DFT results

first transition state in the aqueous oxidation of the Si-Sb bond of SiH2(OH)-SbH2 (a cluster model of antimony-doped silicon) by peracetic acid, 3 further explicit waters, etchant at 1 mol/L, multistep oxidation; at this point: Si-O forms and H transfer | B3LYP-D4/C-PCM | Si-Sb bond distance (bond to the leaving group): 2.616 Å | modulus of the imaginary frequency ω_i: 427 cm^-1 | interatomic distance r(Si-O) for the developing bond: 2.136 Å | angle of the bond being formed to the leaving-group bond: 82 °